DFT results

PET-OMat-S (machine-learned potential) gives GaAl<sub>3</sub>IrCo<sub>3</sub> [#47] a v<sub>t</sub> (polycrystal) of 3.202 km s⁻¹ and a θ<sub>D</sub> from elastic constants of 460.7 K.

DFT-r2SCAN predicts that NiVGe(010) surface [#62] (3.6 Å film) has an E<sub>surf</sub> of 2.00 J/m^2.

DFT-r2SCAN gives MnCoCaGe<sub>2</sub>(100) surface [#119] (5.9 Å film) a density of states N(E) averaged over approximately E<sub>F</sub> ± 0.2 eV of 0.509 states/eV per atom and a highest spin magnetic moment among all atomic sites of 3.524 μ_B.

DFT-HSE06 gives NiCoSi(001) surface [#62] (10.5 Å film) (remark: doubtful: it includes the strain energy of another functional's geometry) an E<sub>surf</sub> of 2.29 J/m^2.

OFR2 gives the neutral V<sub>Se</sub> defect (site 2 of 4) in Pt<sub>3</sub>TaSe<sub>8</sub> [#164] (36-atom cell, from the pure elements) (remark: doubtful: it includes the strain energy of another functional's geometry) a formation enthalpy of 1.84 eV.

r2SCAN+SOC predicts that La substituting for Ca in Ca2ScRh7P3 [I-4m2] (1 in 4) has a density of states N(E) averaged over approximately E<sub>F</sub> ± 0.4 eV of 0.582 states/eV per atom.

GAM predicts that SnScO<sub>2</sub> [#166] has a density of states N(E) averaged over approximately E<sub>F</sub> ± 0.4 eV of 0.126 states/eV per atom.

DFT-r2SCAN predicts that the neutral N<sub>i</sub> defect in CuPd<sub>9</sub>Pt<sub>2</sub> [#123] (48-atom cell) has a density of states N(E) averaged over approximately E<sub>F</sub> ± 0.4 eV of 1.358 states/eV per atom.